First-principles data

formula  system  theory  remark  co-adsorption energy of both molecules before reaction (negative if bound) [eV]  reaction energy (from the separated reactants to the separated products) [eV]  reaction energy (from the separated reactants to the adsorbed products, before desorption) [eV]
amorphous SiO2 with 4.1 OH per nm²  etch step (*O)3SiF + HF(g) + HF(g) → (*O)2SiF2 + *OH + HF(g) (HF breaking the Si-O back bond, with a second HF as the proton's relay), at a site where one Si atom starts bonded to F at 1.59, O at 1.60, O at 1.62, O at 1.63 Å, 1.45 nm² cell  ωB97M-V//r2SCAN+rVV10 with a CCSD(T) cluster correction  not checked against measurements; one patch of a glass that a learned potential made; one site of one small amorphous model; the reference surface relaxed to a lower form; the surface is metastable, as it has a lower form  -1.05  -1.07  -1.44